Simulation summary

1. electron-impact ion-pair formation from gas-phase C₅F₁₂ giving rearranged CF₃CFCF₂CF₂CF₃⁺ and F⁻, parent molecule: perfluoropentane: PBE0-D3(BJ)//ωB97X-D3(BJ) (remark: not checked against measurements) thermodynamic energy threshold E_thr at 0 K 10.78 eV
2. the gas-phase dissociative electron attachment e⁻ + Mo(PF3)3 → Mo(PF3)2 + PF3⁻: r2SCAN-D4//ωB97X-D3(BJ) (remark: not checked against measurements; a ground state's spin is unsure) thermodynamic energy threshold E_thr at 0 K 2.93 eV
3. electron-impact dissociative attachment of AlHBr gas forming AlH and Br⁻: PBE0-D3(BJ)//ωB97X-D3(BJ) (remark: not checked against measurements) thermodynamic energy threshold E_thr at 0 K -0.14 eV
4. gas-phase dissociative ionization e⁻ + FeCp(SiH3)(CO) → FeCp(CO) + SiH3⁺ + 2 e⁻: B2GP-PLYP-D3(BJ)//ωB97X-D3(BJ) (remark: not checked against measurements; spin-contaminated) thermodynamic energy threshold E_thr at 0 K 10.63 eV